First-principles data

We ran HSE06 on the (10$\bar{1}$1) surface of BaGa$_3$ (P6$_3$/mmc, #194) (10.9 Å film) (remark: doubtful: it includes the strain energy of another functional's geometry) and found that its surface energy is 0.53 J/m². When the (100) surface of RbTl$_2$F$_7$ (Cmmm, #65) (6.9 Å film) is calculated with HSE06, the surface energy is 0.21 J/m². We ran PBEsol on the (010) surface of Zr2S3 (C2/m) (5.4 Å film) and found that its surface energy is 0.76 J/m². We ran r2SCAN+rVV10 on the (11$\bar{2}$0) surface of MgInVCl$_6$ (P312, #149) (12.6 Å film) and found that its surface energy is 0.31 J/m².